DFT results

According to PET-OMAD-S (machine-learned potential), AlIn3P4 (space group No. 160) has a formation energy of -0.28 eV atom⁻¹.
At the PET-OMat-S (machine-learned potential) level, Al6PAs5 (space group No. 115) (under 4 GPa pressure) shows a volume per atom of 21.9 A^3/atom.